DFT results

When Hg2IBr in I4mm is calculated with r2SCAN+rVV10, the field gradient Vzz (I) is 40.3 ×10²¹ V/m², the field gradient's asymmetry (I) is 0.00, the quadrupole coupling size (I) is 670 MHz, the highest NQR line (I) is 201 MHz, the field gradient Vzz (Br) is 29.2 ×10²¹ V/m² and the field gradient's asymmetry (Br) is 0.00. We ran r2SCAN+rVV10 on In2Pa2Se5 (indium protactinium selenide) in Cmce and found that its sizes of spin moments (with spin-orbit coupling, Pa) is 0.77 μB. When Ba2Si3 (barium silicide) in Cmcm is calculated with r2SCAN, the interband ε2 (3 eV) is 14 and the interband ε2 (5 eV) is 7.6. When the Mn-Fe-Ru compound MnFeRu2 in P4/mmm is calculated with r2SCAN, the field gradient Vzz (Mn) is -0.08 ×10²¹ V/m², the field gradient's asymmetry (Mn) is 0.65, the quadrupole coupling size (Mn) is 0.651 MHz, the highest NQR line (Mn) is 0.182 MHz, the field gradient Vzz (Fe) is 1.24 ×10²¹ V/m² and the field gradient's asymmetry (Fe) is 0.76. We ran r2SCAN on CaYCu2Ge2 in P-3m1 and found that its nearest neighbours (Cu–Ge) is 2.39 Å, its nearest neighbours (Y–Ge) is 3.07 Å and its nearest neighbours (Ca–Cu) is 3.18 Å. When the Ti-Cu-Ga compound Ti2CuGa3 in Cm is calculated with r2SCAN, the volume is 14.9 Å³ per atom. When ordered Zr0.75Ti0.25N in R-3m is calculated with r2SCAN, the states at the Fermi level is 0.34 per eV per atom. We ran r2SCAN on the Y-Ag-Ga compound YAg7Ga5 in Imm2 and found that its plasma frequency is 4.35 eV, its rms Fermi velocity is 6.69 ×10⁵ m/s, its resistivity times mean free path is 18.8 ×10⁻¹⁶ Ω m², its lowest plasma frequency is 4.19 eV, its highest plasma frequency is 4.67 eV and its resistivity times mean free path along best axis is 17.3 ×10⁻¹⁶ Ω m². We ran r2SCAN on NaGd2CuS4 (sodium gadolinium copper sulfide) in Cmcm and found that its electron mass (along a) is 0.37 m_e, its electron mass (along b) is 1.1 m_e and its electron mass (along c) is 6.1 m_e. We ran r2SCAN on the Fe-Pd-Pt compound FePd2Pt2 in I4/mmm and found that its nearest neighbours (Fe–Pt) is 2.65 Å and its nearest neighbours (Pd–Pd) is 2.74 Å. We ran r2SCAN+rVV10 on RbNaVTe3 (rubidium sodium vanadium telluride) in Cmcm and found that its electrons per atom (filled shells, Te 5p) is 4.8 and its band centre from the valence band top (filled shells, Te 5p) is -1.99 eV. We ran r2SCAN+U on CaMn2(P2O7)2 in P1 and found that its mean Bader charge (Ca) is 1.70 e, its mean Bader charge (Mn) is 1.92 e, its mean Bader charge (P) is 3.88 e and its mean Bader charge (O) is -1.50 e. We ran r2SCAN+U on BaCaVO(PO4)2 in P2_1/c and found that its electrons per atom (filled shells, O 2p) is 5.1 and its band centre from the valence band top (filled shells, O 2p) is -3.78 eV. We ran r2SCAN on the Fe-Ni compound FeNi in C2/m and found that its energy of formation is -0.01 eV per atom. When chromium trioxide in Pnma is calculated with r2SCAN, the r2SCAN gap without the coupling is 1.57 eV. When CrO3 (Ama2) is measured, the optical gap is 2.0 eV (crystalline). When Dy2CoGe2 in C2/m is calculated with r2SCAN, the shear modulus is 60.8 GPa, the Young's modulus is 151 GPa, the Poisson ratio is 0.24, the density is 8.96 g/cm³, the hydrostatic bulk modulus is 96.4 GPa and the universal anisotropy index is 0.11.